Calculated properties

| Compound | Case | Functional | Remark | Result |
|---|---|---|---|---|
| transition state of oxygen in-diffusion at the silicon-terminated IrSi(011) surface | axes b < a < c, the most weakly bound atom of an adsorbed layer of 5.1 O atoms/nm² (4 per cell), with the others left on the surface, between its most stable site on the surface and that up to 2.15 Å deep | rev-vdW-DF2 | the layer reconstructs the surface, and other reconstructions may be lower; a whole plane shifted sideways, so it may depend on the slab's size; the saddle leads to a state with another adatom moved | h_O above the clean-surface top atomic plane -1.30 Å; closest oxygen–silicon contact distance 1.73 Å; closest oxygen–iridium contact distance 2.14 Å; distance between O and its nearest O neighbour in the adsorbed layer 2.78 Å |
| subsurface interstitial O under the Ru(10-11) surface | the most weakly bound atom of an adsorbed layer of 10.6 O atoms/nm² (7 per cell), with the others left on the surface, most stable site up to 2.15 Å deep | rev-vdW-DF2 | a host atom moved far off its site | h_O above the clean-surface top atomic plane -0.63 Å; closest oxygen–ruthenium contact distance 1.98 Å; distance between O and its nearest O neighbour in the adsorbed layer 2.53 Å; Bader net atomic charge Q(O) -0.90 e |
| the transition state for diffusion of O into the N-terminated ε-TaN(10-11) surface | the most weakly bound atom of an adsorbed layer of 4.8 O atoms/nm² (4 per cell), with the others left on the surface, between its most stable site on the surface and that up to 2.15 Å deep | rev-vdW-DF2 | the saddle leads to a state with a displaced host atom; the saddle leads to a state with another adatom moved | h_O above the clean-surface top atomic plane 0.10 Å; closest oxygen–tantalum contact distance 1.97 Å; closest oxygen–nitrogen contact distance 2.34 Å; distance between O and its nearest O neighbour in the adsorbed layer 2.79 Å; Bader net atomic charge Q(O) -1.08 e |
| transition state for diffusion of O into the TiN(100) surface | adsorbed O at 5.6 nm⁻² (4/cell), least-bound atom only, rest left on the surface, connecting its best site in the top 2.15 Å with its best site 2.15–4.3 Å into the slab | rev-vdW-DF2 | the saddle leads to a state with a displaced host atom | h_O above the clean-surface top atomic plane -0.60 Å; closest oxygen–titanium contact distance 1.83 Å; distance between O and its nearest O neighbour in the adsorbed layer 3.16 Å; Bader net atomic charge Q(O) -1.12 e |
| subsurface oxygen occupying an interstitial position in Si-terminated ZrSi$_{2}$(021) | axes c < a < b, the most weakly bound atom of an adsorbed layer of 4.9 O atoms/nm² (3 per cell), with the others left on the surface, most stable site 2.58 to 5.16 Å deep | rev-vdW-DF2 | - | h_O above the clean-surface top atomic plane -4.01 Å; closest oxygen–silicon contact distance 1.66 Å; closest oxygen–zirconium contact distance 2.12 Å; distance between O and its nearest O neighbour in the adsorbed layer 4.62 Å; Bader net atomic charge Q(O) -1.50 e |
| atomic O on the Si-terminated C49-TiSi2(021) surface | axes a < c < b, 1.2 O atoms/nm², most stable site | rev-vdW-DF2 | the real surface would probably be partly covered by its own adatoms | h_O above the clean-surface top atomic plane 0.35 Å; closest oxygen–silicon contact distance 1.71 Å; closest oxygen–titanium contact distance 2.11 Å; Bader net atomic charge Q(O) -1.40 e |